Calculated properties

| Compound | Functional | Density of states within about 0.4 eV of the Fermi level [states/eV per atom] |
|---|---|---|
| Ir3Ge7-type molybdenum antimonide | revTPSS | 0.833 |